Compound  Space group  System  Theory  Remark  Result
AgAuAl  Cmmm  -  TM  doubtful: it includes the strain energy of another functional's geometry  E − E(Fmm2 ordering) 13.55 meV atom⁻¹
FeCoPI  -  sheet, isotropic in-plane strain of +3%  r2SCAN  doubtful  shortest bond length from I to its first coordination sphere 2.483 Å; maximum distance from I to its first-shell neighbors 2.490 Å
HfCrRuAl  F-43m  +1.6% (111) biaxial strain  HSE06  -  net spin moment 0.75 μB/atom
Sr4CaZn  P4/mmm  -1.2% (001) biaxial strain  HSE06  -  average DOS within approximately ±0.2 eV of the Fermi level 0.985 states/eV per atom; E(ε) − E(0) 1.032 meV atom⁻¹; mean biaxial stress (tension positive) -0.328 GPa
VRh7  P-6m2  same cell size and shape as VCo7  PBEsol  -  compression modulus 840 GPa
BaZrTi2O7  C2  -  AM05  doubtful  harmonic mean of the directional hole effective masses 3.443 mₑ
YSn3N4  P6_3/mmc  -  optB88-vdW  -  average DOS within approximately ±0.4 eV of the Fermi level 0.119 states/eV per atom
BaIr  Cmcm  -  r2SCAN  -  volume 31.0 Å³/atom
AgBiF4  Pmn2_1  -  LAK  -  volume 14.7 Å³/atom
CCl3F3Ge  C2/m  -  HSE06+D3  doubtful  harmonic mean of the directional hole effective masses 4.590 mₑ
Hg8SeTe7  Fmm2  -  MACE-MPA-0 (machine-learned potential)  -  volume 36.3 Å³/atom
Hf2FeCo6  C2/m  +2% (010) biaxial strain  PBEsol  -  computed electronic band gap 0.00 eV
AlB2-type BaGa2  P6/mmm  -  HSE06  -  volume 29.3 Å³/atom
PbMoF6  R-3  -  vdW-DF-C09  -  net spin moment 0.25 μB/atom
N3Cl  Cmc2_1  pressure: 4 GPa  r2SCAN+D3(BJ)  -  volume 13.7 Å³/atom
Cd3Zn3S2Se4  Pm  +0.8% (001) biaxial strain  PET-MAD-S 1.6 (machine-learned potential)  -  E(ε) − E(0) 0.976 meV atom⁻¹; mean biaxial stress (tension positive) 0.792 GPa